Q: What does r²SCAN give for Dy3ThRu3 in #160?
A: The calculated density is 10.96 g/cm3, the signed distance to the hull of all other phases (positive above) is -15 meV atom⁻¹ and the D(EF) is 0.43 per eV per atom.

Task: estimate the r²SCAN result for USiSe in #139.
Answer: calculated density 8.79 g/cm3, signed distance to the hull of all other phases (positive above) 83 meV atom⁻¹, E_coh per atom 5.22 eV atom⁻¹ and D(EF) 0.71 per eV per atom
In experiments on USiSe (tetragonal, P4/nmm), the density is 8.98 g/cm³ (X-ray density).